Calculated properties

Hg3PaS2Cl6 [C2/m, monoclinic] by r²SCAN+rVV10 -> magnetisation μ_0M 0.032 T, degree of spin polarisation at the Fermi energy 79 %
LiMo2(PO4)3 [P-1] by r²SCAN+U -> nearest-neighbour bond length d(P–O) 1.50 Å, nearest-neighbour bond length d(Li–O) 1.92 Å, nearest-neighbour bond length d(Mo–O) 1.95 Å
Ti3N [R-3c, rhombohedral] by DFT-r2SCAN -> average volume per atom 13.8 Å³ per atom
Ti3Rh [Immm, orthorhombic] by DFT-r2SCAN -> absorptive part of the interband relative permittivity at 0.5 eV 78, absorptive part of the interband relative permittivity at 0.75 eV 52, absorptive part of the interband relative permittivity at 1 eV 51, absorptive part of the interband relative permittivity at 1.25 eV 44, absorptive part of the interband relative permittivity at 1.5 eV 35, absorptive part of the interband relative permittivity at 2 eV 26
K2Ba2USe6 [C2/m, monoclinic] by r²SCAN+rVV10 -> K 3p orbital occupancy per atom 6.0, VBM-referenced center of mass of the occupied K 3p partial DOS -13.26 eV, Ba 5p orbital occupancy per atom 6.0, VBM-referenced center of mass of the occupied Ba 5p partial DOS -12.21 eV, U 6d orbital occupancy per atom 2.9, U 5f orbital occupancy per atom 2.8
Pt4Cu7 [P1, triclinic] by DFT-r2SCAN -> E_form -0.13 eV/atom
CuZnSi4O10 [P4/ncc, tetragonal] by DFT-r2SCAN -> electron effective mass m* 32.00 m0
Cs2TcICl5 [I4mm, tetragonal] by r²SCAN+rVV10 shifted to the HSE06 gap -> index of refraction at 589 nm for light polarized perpendicular to the c-axis 2.03, refractive index at 589 nm for light polarized along c 2.21